When barium cyanamide (P3_121, No. 152) is calculated with r2SCAN meta-GGA, the shortest C–N bond length is 1.23 Å and the shortest Ba–N bond length is 2.80 Å.

We ran r2SCAN meta-GGA on Sr2PdPt3Si4 (P-4m2, No. 115) and found that its N(EF) is 0.42 per eV per atom.

When ordered AuSn0.5Ge0.5 (R-3m, No. 166) is calculated with r2SCAN meta-GGA, the occupation n_5d per Au atom is 9.6, the DOS-weighted average of E − EF over occupied Au 5d states is -4.93 eV, the occupation n_5s per Sn atom is 1.7, the DOS-weighted average of E − EF over occupied Sn 5s states is -6.93 eV, the occupation n_5p per Sn atom is 2.4 and the DOS-weighted average of E − EF over occupied Sn 5p states is -3.53 eV.

We ran r2SCAN meta-GGA on YScMo2 (P4mm, No. 99) and found that its interband imaginary permittivity ε″ at 3 eV is 18 and its interband imaginary permittivity ε″ at 5 eV is 10.

When Nd3SbO7 (Cmcm) is calculated with r2SCAN meta-GGA, the average atomic basin volume of neodymium from Bader analysis is 16.5 Å3, the average atomic basin volume of antimony from Bader analysis is 9.2 Å3 and the average atomic basin volume of oxygen from Bader analysis is 14.6 Å3.

We ran r2SCAN meta-GGA on BaZr(AsO4)2 (P-3, No. 147) and found that its VB1–VB2 splitting is 0.00 eV.

We ran r2SCAN meta-GGA on cesium dihydrogen phosphite (P2_1/c, No. 14) and found that its formation energy per atom is -1.75 eV per atom.

When CeHf3N4 (R-3m, No. 166) is calculated with r2SCAN meta-GGA, the plasma frequency ωp is 4.88 eV, the root-mean-square Fermi velocity is 5.48 ×10⁵ m/s, the product of resistivity and mean free path is 12.3 ×10⁻¹⁶ Ω m², the ωp,min is 4.66 eV, the plasma frequency along the direction where it is highest is 5.29 eV and the resistivity × MFP along the best axis is 11.1 ×10⁻¹⁶ Ω m².